First-principles data

r2SCAN+rVV10 gives one antimony atom on free-standing monolayer 1H-MoS2 with a vacancy of one molybdenum and three of its sulfur neighbours (cut from the upper face) (adsorbed state for incidence from below) a net atomic charge of Sb from Bader analysis of 0.47 e, a μ_Sb (Hirshfeld) of 0.07 μ_B, a total spin magnetic moment of 1 μ_B and a nearest-neighbor Sb–Mo distance of 2.77 Å. r2SCAN+rVV10 gives single Sb atom on freestanding pristine monolayer 1H-MoSe2 (at its final position after adsorption) a net atomic charge of Sb from Bader analysis of 0.08 e, a μ_Sb (Hirshfeld) of 2.57 μ_B, a total spin magnetic moment of 3 μ_B and a nearest-neighbor Sb–Se distance of 3.52 Å.